First-principles data

When NiAs-type NbS [P63/mmc] (+3% uniaxial strain along [1-100], other dimensions held) is calculated with HSE06 hybrid DFT, the calculated bandgap is 0.0 eV. We ran GGA-PBEsol on Ti₂NiCd₅ [I4/mmm, #139] and found that its calculated bandgap is 0.0 eV. When ZrFe₆P₄ [P6̄m2, #187] is calculated with PBEsol+DMFT, the calculated bandgap is 0.0 eV. When Cd₆ZnS₂Se₅ [R3m, #160] (under biaxial strain of -1.2% in the (0001) plane) is calculated with GGA-PBEsol, the calculated bandgap is 0.5 eV.